Simulation summary

formula & symmetry & theory & B$_0$ [GPa] & observed \\
\hline
Y2Ni3Si5 & Ibam & r2SCAN & 143 & - \\
Nd$_5$AsTe$_4$ & R$\bar{3}$m & r2SCAN+rVV10 & 67 & - \\
AgAl$_4$ & R$\bar{3}$m & r2SCAN & 98 & - \\
TlSnSe3 & P-1 & r2SCAN+rVV10 & 23 & - \\
Ga4BiSb3 & P-43m & r2SCAN+rVV10 & 53 & - \\
AuAlTe$_2$ & Ibam & r2SCAN+rVV10 & 24 & - \\
Ce3CoC4 & P-1 & r2SCAN & 87 & - \\
wurtzite BeSe & P6$_3$mc & r2SCAN & 79 & BeSe (F-43m): bulk modulus = 92.2 GPa \\
AgCuHgSiS$_4$ & Pc & r2SCAN+rVV10 & 74 & - \\
LiMn3O6 & C2/c & r2SCAN & 124 & - \\
FeSi$_4$P$_4$ & P1 & r2SCAN+rVV10 & 123 & - \\
Rb$_4$TiO$_4$ & P$\bar{1}$ & r2SCAN & 35 & - \\
MgNiGe$_2$O$_6$ & R3 & r2SCAN+U & 202 & - \\
Y$_4$Zr$_3$O$_{12}$ & P$\bar{1}$ & r2SCAN+rVV10 & 172 & - \\
CaCu$_3$Ga$_2$ & P6/mmm & r2SCAN & 93 & - \\
AgGaSnS$_4$ & I$\bar{4}$ & r2SCAN & 35 & - \\
Sr4Nb5O15 & C2/m & r2SCAN+rVV10 & 200 & - \\
Ni$_2$CrSe$_4$ & C2/m & r2SCAN & 73 & - \\
AgCl$_2$ & P$\bar{1}$ & r2SCAN+rVV10 & 20 & - \\
MnNi$_2$ & I4$_1$/amd & r2SCAN & 174 & - \\
MgCdZn$_2$Se$_4$ & I$\bar{4}$ & r2SCAN+rVV10 & 59 & - \\
Rb2PdF6 & Fm-3m & r2SCAN & 20 & - \\
LuCu$_3$S$_3$ & R$\bar{3}$ & r2SCAN & 86 & - \\
Ca$_8$Mn$_3$N$_8$ & C2/m & r2SCAN & 79 & - \\
LaPd2Ga3 & P6/mmm & PBEsol & 117 & - \\
TaFeGe & Pnma & r2SCAN & 185 & - \\
Ti$_2$NiSi$_2$ & C2/m & r2SCAN & 171 & - \\
Fe4RhGe & P4/mmm & r2SCAN & 185 & - \\
Li2Ag7Ga3 & I4/mmm & r2SCAN & 85 & - \\
Mg$_2$CdS$_3$ & P$\bar{3}$m1 & r2SCAN+rVV10 & 83 & - \\
Ir$_2$Si & Pnma & r2SCAN & 303 & - \\
Nb$_4$CoSi & P4/mcc & PBEsol & 205 & - \\